First-principles data

Within HSE06, C16H12CoN2O4 (Cc, no. 9) is found to have a theoretical least direct gap of 2.99 eV.
Within HSE06, CaNiS3Y (Cmcm, no. 63) is found to have a theoretical least direct gap of 1.93 eV.
Within HSE06, MnO8Se2Sr (R-3, no. 148) is found to have a theoretical least direct gap of 4.13 eV.
Within HSE06, GaNbO4 (C2/m, no. 12) is found to have a theoretical least direct gap of 5.41 eV and a theoretical band gap with spin-orbit coupling of 5.12 eV.